Q: What does MACE-MPA-0 (machine-learned potential) give for tetragonal magnesium scandium hafnium oxide MgSc₂HfO (space group P4/mmm)?
A: The energy of formation is -1.16 eV per atom.

Q: What does PET-OMat-S (machine-learned potential) give for monoclinic intermetallic PtFe₄Ni₃ (space group C2)?
A: The energy of formation is -0.06 eV per atom.

Q: What does DFT (LDA) give for half-Heusler TiNiPb (space group F-43m)?
A: The energy of formation is -0.24 eV per atom.

Q: What does SG4 give for trigonal scandium indium telluride ScInTe₂ (space group P3̄m1)?
A: The energy of formation is -0.78 eV per atom.

Q: What does MACE-MPA-0 (machine-learned potential) give for BiMoN2 (space group R-3m) (remark: doubtful: it relaxed to a cell whose proportions differ from the given one's by over 8%)?
A: The energy of formation is 0.44 eV per atom.

Task: estimate the PET-OMat-S (machine-learned potential) result for trigonal intermetallic Nb₂W₇ (space group P3̄m1).
Answer: energy of formation -0.05 eV per atom

Task: estimate the DFT-r2SCAN result for rhombohedral intermetallic La₂Ni₁₇ (space group R3̄m) (remark: doubtful: it includes the strain energy of another functional's geometry).
Answer: energy of formation -0.13 eV per atom

Task: estimate the N12 result for monoclinic intermetallic Co₅Cu₂ (space group C2/m) (remark: doubtful: it includes the strain energy of another functional's geometry).
Answer: energy of formation 0.12 eV per atom

Q: What does SCAN give for orthorhombic intermetallic TiRuAl (space group Amm2)?
A: The energy of formation is -0.53 eV per atom.

Task: estimate the PET-OMat-S (machine-learned potential) result for Sr2Ni3ZnGa4 (space group P-4m2).
Answer: energy of formation -0.36 eV per atom

Task: estimate the DFT-HSE06 result for monoclinic Ba₂SbSnAs (space group P2₁/m) (remark: doubtful: it includes the strain energy of another functional's geometry).
Answer: energy of formation -0.95 eV per atom

Q: What does HSE06+D3(BJ) give for orthorhombic tungsten molybdenum sulfide WMoS₄ (space group Cmm2) (remark: doubtful: it includes the strain energy of another functional's geometry)?
A: The energy of formation is -1.01 eV per atom.

Task: estimate the rev-vdW-DF2 result for monoclinic strontium calcium bismuth oxide SrCaBi₄O₈ (space group Cm).
Answer: energy of formation -1.88 eV per atom

Task: estimate the DFT-PBEsol result for orthorhombic francium zirconium titanium telluride Fr₈ZrTiTe₈ (space group Amm2).
Answer: energy of formation -0.95 eV per atom

Q: What does DFT-HSE06 give for NbPt2Se4STe (space group Cm) (remark: doubtful: it includes the strain energy of another functional's geometry)?
A: The energy of formation is -0.53 eV per atom.

Q: What does DFT-HSE06 give for monoclinic Na₃SiTe₃ (space group C2/m)?
A: The energy of formation is -0.77 eV per atom.

Task: estimate the DFT-PBEsol result for RuCuAl (space group Imma).
Answer: energy of formation -0.09 eV per atom

Task: estimate the WC result for CuS2F (space group C2221) (remark: doubtful: it includes the strain energy of another functional's geometry).
Answer: energy of formation -0.76 eV per atom

Task: estimate the DFT-PBEsol result for rhombohedral cadmium magnesium oxide CdMg₃O₄ (space group R3̄m).
Answer: energy of formation -2.31 eV per atom

Task: estimate the DFT-r2SCAN result for Sn3Zn3Se5Te (space group P4mm).
Answer: energy of formation -0.38 eV per atom

Q: What does DFT-HSE06 give for orthorhombic PbSiCSn (space group Pmm2) (remark: doubtful: it includes the strain energy of another functional's geometry)?
A: The energy of formation is 0.72 eV per atom.

Task: estimate the AM05 result for tetragonal gold aluminum selenide AuAlSe₂ (space group I4̄2d).
Answer: energy of formation -0.35 eV per atom

Task: estimate the BEEF-vdW result for orthorhombic intermetallic RuNi₃Cu₄ (space group Cmm2) (remark: doubtful).
Answer: energy of formation 0.12 eV per atom

Task: estimate the DFT-r2SCAN result for orthorhombic copper aluminum fluoride CuAlF₅ (space group Immm).
Answer: energy of formation -2.97 eV per atom

Q: What does AM05 give for tetragonal niobium selenide Nb₅Se₄ (space group I4/m) (remark: doubtful: it includes the strain energy of another functional's geometry)?
A: The energy of formation is -0.74 eV per atom.

Q: What does DFT-r2SCAN give for monoclinic strontium indium oxide (space group C2/m) (remark: doubtful: it includes the strain energy of another functional's geometry)?
A: The energy of formation is -2.08 eV per atom.

Task: estimate the DFT (LDA) result for tetragonal zinc aluminum telluride (space group P4̄2m).
Answer: energy of formation -0.41 eV per atom

Task: estimate the DFT-r2SCAN result for tetragonal zirconium nickel sulfide ZrNi₄S₄ (space group I4̄2m).
Answer: energy of formation -0.57 eV per atom

Task: estimate the PET-OMat-S (machine-learned potential) result for Rb2Au6SnPb (space group R3m).
Answer: energy of formation -0.20 eV per atom

Task: estimate the AM05 result for orthorhombic mercury magnesium zinc telluride HgMg₂ZnTe₄ (space group Pmm2).
Answer: energy of formation -0.54 eV per atom

Task: estimate the DFT (LDA) result for triclinic Ba₄Ge₂N₄Br₂ICl (space group P1) (remark: doubtful: it includes the strain energy of another functional's geometry).
Answer: energy of formation -1.43 eV per atom

Q: What does rSCAN give for cubic intermetallic LiNbRhGa (space group F4̄3m)?
A: The energy of formation is -0.57 eV per atom.